1. full-Heusler Ru₂MnSi: r²SCAN mean atomic volume 12.7 Å³/atom